DFT results

r2SCAN predicts that FePt2 (I4/mmm) has a 3d-projected local density of states at the Fermi level per eV per iron atom of 0.75 and a 5d-projected local density of states at the Fermi level per eV per platinum atom of 0.34. r2SCAN+rVV10 gives orthorhombic Bi5Ba (Cmmm) a Bader volume averaged over Ba sites of 28.3 Å3 and a Bader volume averaged over Bi sites of 34.6 Å3. r2SCAN gives YW2Si2 (I4/mmm) a DOS(E_F) (with SOC) of 0.66 per eV per atom and a SOC-corrected cohesive energy of 6.11 eV/atom. r2SCAN predicts that tetragonal AgCeNSe (P4/nmm) has a Bader volume averaged over Ag sites of 18.5 Å3, a Bader volume averaged over Ce sites of 18.0 Å3, a Bader volume averaged over N sites of 12.7 Å3 and a Bader volume averaged over Se sites of 26.6 Å3. r2SCAN gives Sc5RuPt4 (P4/mmm) a L* (CIELAB colour) of 76, an a* coordinate in CIELAB color space of 7, a CIELAB b* of 23 and a chroma C* of 24. r2SCAN gives orthorhombic Rh5CrSc6 (Immm) an average net Bader charge per Sc atom of 1.54 e, an average net Bader charge per Cr atom of -0.35 e and an average net Bader charge per Rh atom of -1.78 e. r2SCAN predicts that cubic ZnCuPtMg (F-43m) has a minimum Mg–Cu interatomic distance of 2.65 angstrom, a minimum Mg–Pt interatomic distance of 2.65 angstrom and a minimum Pt–Zn interatomic distance of 2.65 angstrom. HSE06 predicts that cubic PuPrRb2O6 (Fm-3m) (remark: 4f levels left out) has a calculated min. direct gap of 3.28 eV.